Calculated properties

Within r2SCAN meta-GGA, an O atom (bonded to 4 In; 3.68 Å from the defect) at interstitial H (charge +1; as a hydroxyl; nearest metals Zn at 2.3 Å, Zn at 2.4 Å, In at 2.7 Å, Zn at 2.9 Å and In at 2.9 Å) in amorphous In-Zn-O with In:Zn = 2:1 (remark: such values missed their lab check; a learned potential made the glass) is found to have a ¹⁷O NMR quadrupolar coupling parameter C_Q of 2.66 MHz and a ηQ of 0.81.

the neutral complex [TaO(C₆H₈N₃O₂)(OH)₂] in water (distorted octahedral, singlet, ligand bound by 1 amine N, 1 carboxyl O and 1 ring N, protonated at ring N; ligand, in any protonation state: L-histidinate) was studied in ωB97M-V/SMD//B3LYP-D4 with no outer waters, where its Ta partial atomic charge (IAO) equals 1.85 e, its intrinsic atomic orbital charge on the L-histidinate ligand equals -0.22 e, its IAO partial charge on the oxo oxygen equals -0.80 e, its ⟨q_IAO⟩ of the OH ligands equals -0.42 e and its most positive IAO partial charge among the hydrogen atoms equals 0.408 e.

Within rev-vdW-DF2, the reaction N2H4* → NH2NH* + H* on Ir(211) precovered with 12.8 F per nm² (1.09 nm² cell) (remark: this method missed its lab check on clean surfaces' barriers; the layer rearranges into a higher form than its reference, and a lower one may exist) is found to have a transition-state energy relative to the adsorbed reactant of 1.73 eV.

Within r2SCAN meta-GGA, the 10 O atoms (those within 4 Å of the defect) at interstitial H (charge -1; as H on metal; nearest metals Zn at 1.7 Å, In at 1.9 Å, Zn at 2.2 Å, In at 2.5 Å and Zn at 2.9 Å) in amorphous In-Zn-O with In:Zn = 1:3 (remark: not checked against measurements; a learned potential made the glass; usually not the lowest form at this charge; without the cell's charged background, about 0.2 eV higher per unit of positive charge) is found to have an average defect-induced change in the initial-state O 1s binding energy of the same atoms of -0.20 eV.

Within r²SCAN ΔSCF on r²SCAN+rVV10 geometries, a C atom (in C4H10AlO; bonded to 3 H and Al) of the adsorbed product of the step AlMe2(OiPr) → AlMe(OiPr)* + Me* on bare (0001)-oriented β-Si₃N₄ surface (surface coverage 0.67 nm⁻²) (remark: its lab check passed, but had no case like this; the surface is metastable, as it has a lower form; the product may have lower forms) is found to have an EB(C 1s) (adsorbate-free surface E_vac = 0, calibrated to one experimental line) of 288.88 eV.

An O atom (bonded to 3 Ga at 1.85 to 2.05 Å) in am-Ga₂O₃ (pristine, quenched model 8) was studied in r²SCAN with semicore states (remark: such values missed their lab check; a learned potential made the glass), where its ¹⁷O NMR quadrupolar coupling parameter C_Q equals 6.14 MHz.

A nearest-neighbor Sc_Zr–C_O pair in monoclinic zirconium oxide (charge 0, spin 1/2, on the O site with 3 Zr at a mean 2.09 Å, about C1 symmetry, nucleus: O with 3 Zr at 2.15 to 2.25 Å and 1 Sc at 2.21 Å, 2.66 Å from the atom with the most spin) was studied in HSE06 hybrid DFT (remark: this charge is never the stable one), where its ¹⁷O A_iso equals -20.9 MHz, its ¹⁷O dipolar hyperfine coupling T (A∥ = a_iso + 2T) equals -6.24 MHz, its electric quadrupole interaction constant eQV_zz/h of O-17 equals 0.82 MHz, its quadrupolar asymmetry parameter ηQ equals 0.63, its ∫(ρ↑ − ρ↓) dV over the atom's Voronoi cell equals 0.043 electrons and its s-orbital spin population in the atom's PAW sphere equals 0.003 electrons.

A Hf atom (bonded to 7 O at 2.04 to 2.33 Å; 3.3 Å from the defect's centre; 0.2 Å into the amorphous HfO2 from the interface) at interstitial O (charge 0; 2.2 Å into the amorphous SiO2 from the interface) in a stack of a-HfO₂ on a-SiO₂ was studied in HSE06 ΔSCF (remark: atoms' shifts narrowly missed their lab check; one small model of the interface; the frozen core made Hf's shifts 21% too large in test molecules), where its Hf 4f binding energy shift relative to the average inside the defect-free amorphous HfO₂ equals 0.87 eV.

O at a vacancy trap on the Si sublattice of orthorhombic zirconium disilicide (Cmcm) (energetically preferred site on the Si sublattice) was studied in r²SCAN+rVV10 on rescaled r²SCAN geometries (remark: not checked against measurements), where its log₁₀ cv for 50% O trapping at 100 °C (cv in vacancies per host atom) equals -16.0, its log₁₀ cv for 50% O trapping at 400 °C (cv in vacancies per host atom) equals -9.1 and its log₁₀ cv for 50% O trapping at 800 °C (cv in vacancies per host atom) equals -5.9.

Within PBEsol on r²SCAN geometries, Sb impurity in cubic gold (Fm3̄m) (remark: the same calculation in r2SCAN missed its lab check on differences between solutes) is found to have an equilibrium activation energy for diffusion by the vacancy mechanism, relative to its most stable site of 1.19 eV.

a Ge dangling bond (backed by two Ge and one O) near the interface of SiO2 on Ge(001) (0.6 Å into the Ge from interface 1, total charge +1, reaction: Ge-H → bare Ge + H in a nearby bond) was studied in r²SCAN + transition-state theory with a kT/h prefactor (remark: one path at one site in one model; a carrier stays in the bands, so the reacting atoms have another charge; not checked against measurements), where its lg(kf/s⁻¹), ZPE-corrected, at 125 °C equals -8.9, its lg(kf/s⁻¹), ZPE-corrected, at 400 °C equals 0.2, its log10 of the reverse-reaction rate per second with zero-point vibrational energy correction, 125 °C equals 6.4 and its log10 of the reverse-reaction rate per second with zero-point vibrational energy correction, 400 °C equals 9.3.

Within rev-vdW-DF2, atomic O on Ru(0001) pre-covered by 1,1,1,5,5,5-hexafluoropentane-2,4-dionate at 1.3 per nm² (1.59 nm² cell, hfac: hexafluoroacetylacetonate) is found to have a Bader charge on the adsorbate (net) of -0.86 e, an adsorption-induced work function change of 0.05 eV and a highest adsorbate normal-mode frequency (harmonic approximation) of 477 cm^-1.

Within optB88-vdW on rev-vdW-DF2 geometries, an ordered monolayer of the carboxylic acid C9H18O2 (R-COOH → RCOO* + H*, R = octyl, H* on a surface anion) on bare GaN(10-10) (remark: not checked against measurements; a small difference, which magnifies errors) is found to have a ΔE_rxn per additional molecule for a coverage change from 2.43 to 3.04 nm⁻² (exothermic if negative) of -4.5 eV and a ΔE_rxn per additional molecule for a coverage change from 3.04 to 4.06 nm⁻² (exothermic if negative) of -3.1 eV.

A Ga atom (bonded to 4 O; 2.40 Å from the defect) at an O vacancy holding two H (charge +2; as one H on metal and a hydroxyl; the missing O was bonded to 1 In, 1 Ga and 1 Zn; nearest metals Zn at 1.9 Å, Ga at 2.1 Å, In at 2.9 Å, Ga at 3.3 Å and Ga at 3.3 Å) in a-In–Ga–Zn–O with cation ratio In:Ga:Zn = 1:2:1 was studied in LAK on r²SCAN geometries (remark: such values missed their lab check; a learned potential made the glass), where its ⁷¹Ga quadrupole coupling C_Q (eQV_zz/h) equals 29.1 MHz.

Within rev-vdW-DF2, solid Cr(C20H30Si) (C20H30Si has SMILES Cc1c(C)c(C)[c-]([Si](C)(C)[c-]2c(C)c(C)c(C)c2C)c1C) (molecular crystal, space group P-1, 4 formula units per primitive cell) is found to have a mass density of 1.311 g/cm3.

Within ωB97M-V/SMD//B3LYP-D4, the aqueous YCl₂(H₂O)-OY(OH)₂(H₂O) + HF + H₃O⁺ reaction (Y–O cleavage, Y₂O₃ cluster model) (route starting with metal binding of the new group, in 1 M pre-associated etchant with 3 extra explicit solvent waters) (remark: this method missed its lab check; the metal has fewer neighbors than in many solids, so may react far more easily than its film; the metal may hold too few waters; ωB97M-V's barriers on metals are below measured ones; forms with a further bridge, which can be much lower, were left out) is found to have a gas-phase electronic component of the free-energy barrier at 25 °C of 95.3 kJ/mol, a continuum solvation contribution to ΔG‡ at 25 °C of -52.8 kJ/mol, a ZPE part of the Gibbs barrier (25 °C) of -7.3 kJ/mol, a finite-temperature enthalpy correction to the Gibbs free energy barrier (without ZPVE) at 25 °C of 0.0 kJ/mol and a −TΔ‡S (25 °C) of -0.2 kJ/mol.

Within transition-state theory on PBEsol, a lone Pt adatom on 3% biaxially compressed Ti(0001) (remark: not checked against measurements; probably depends on the cell's size; the program warned about an electronic state; the clean slab's structure differs between functionals) is found to have a surface-diffusion hop rate per path, lowest-barrier direction, 25 °C of 5.2e+07 s⁻¹, a surface-diffusion hop rate per path, lowest-barrier direction, 100 °C of 4.3e+08 s⁻¹, a surface-diffusion hop rate per path, lowest-barrier direction, 250 °C of 4.8e+09 s⁻¹ and a surface-diffusion hop rate per path, lowest-barrier direction, 400 °C of 1.8e+10 s⁻¹.

A Ga atom (neighbours O at 1.86, 1.88 and 1.91 Å; nearest metal Ga at 2.68 Å; 4.28 Å from the defect) with the most spin in its sphere at an O vacancy holding one H (charge 0; as H on metal; the missing O was bonded to 1 Ga and 3 Zn; nearest metals Zn at 1.5 Å, Ga at 2.0 Å, Zn at 2.5 Å, Ga at 3.1 Å and Zn at 3.1 Å) in a-In–Ga–Zn–O with cation ratio In:Ga:Zn = 1:3:6 was studied in HSE06 on r²SCAN geometries (remark: not checked against measurements; a learned potential made the glass; this method's Ga and In couplings were 30 to 70% too small in two measured radicals; the isotropic part lacks core polarization; this form is never the stable one in HSE06), where its ⁶⁹Ga isotropic hyperfine coupling constant equals 2300 MHz, its smallest-magnitude ⁶⁹Ga A-tensor principal value equals 2227 MHz, its ⁶⁹Ga hyperfine principal value (intermediate in magnitude) equals 2228 MHz and its principal ⁶⁹Ga hyperfine coupling constant of largest magnitude equals 2446 MHz.

Ti₅Si₃-on-Ti₅Si₃(0001) thermal ALD (Si/Ti-terminated starting surface, TiF₄ pulse then Si₂H₆ pulse) (doses: 10 Pa for 2 s then 100 Pa for 10 s, with 5 s purges) was studied in a mean-field microkinetic model on r²SCAN+rVV10//rev-vdW-DF2 (worse than guessing on published processes) (remark: this model missed its lab check; some by-products' volatility is assumed; self-limited growth, off the film's composition; the outcome rests on a by-product's vapour pressure, which is very unsure), where its net growth per cycle (GPC) of Si at 400 °C equals 7.1 atoms/nm² and its net growth per cycle (GPC) of Ti at 400 °C equals 3.5 atoms/nm².

gaseous InMe(OEt) (name: ethoxo(methyl)indium) was studied in binary-encounter-Bethe (BEB) theory on Hartree-Fock orbitals with an ωB97M-V threshold (remark: this method missed its lab check), where its peak value of the total electron ionisation cross-section Q_ion equals 14.1 Å².

Within r²SCAN+rVV10, initially bare hexagonal La2O3(0001), after replacing 3.3 O per nm² by 2 Br each (1.20 nm² cell) (remark: a rebuilt layer, which a real surface needn't reach) is found to have a ΔV_vac relative to the unmodified surface, referenced to the bulk-like potential in the slab interior of 1.80 eV.

Within HSE06 on r²SCAN+rVV10 geometries, t-phase Hf₀.₅Zr₀.₅O₂ (space group P42/nmc) with 6.25 cation% Mg and 6.25 cation% W (unstressed, disorder represented by a single Hf₁₄Zr₁₄Mg₂W₂O₆₄ quasirandom cell) (remark: not checked against measurements; the tetragonal cell is distorted, and is tetragonal only on average) is found to have a computed E_gap (counting any defect levels) of 4.4 eV.

A Zn atom (bonded to 4 O; 3.76 Å from the defect) at interstitial H (charge -1; as H on metal; nearest metals Zn at 1.6 Å, Zn at 1.7 Å, Zn at 2.8 Å, Zn at 3.1 Å and Zn at 3.2 Å) in amorphous Ga-Zn-O with Ga:Zn = 1:5 was studied in r2SCAN meta-GGA (remark: not checked against measurements; a learned potential made the glass; usually not the lowest form at this charge; includes a lasting rearrangement of the glass; without the cell's charged background, about 0.2 eV higher per unit of positive charge; with the core hole its sign may differ), where its Zn 1s binding energy shift in the initial-state approximation, relative to the Zn mean in the pristine film equals 0.23 eV and its Zn 1s BE shift (initial state only, same atom, defective minus pristine) equals -0.23 eV.

an O vacancy with 2 neighboring O replaced by 2 N, near the a-ZrO₂/a-Al₂O₃ interface (distance from interface 1 into the amorphous Al₂O₃: 0.1 Å) was studied in HISS (remark: one site in one model; involves a charge at which two N have bonded as N2 or its anion; a nearby site is lower; a lower state of another sort isn't counted; includes a wider rearrangement of the stack; an unsure charge correction; the same calculation in HSE06 missed its lab check), where its defect level (+6/+4) above EV of a-ZrO₂ equals 2.75 eV.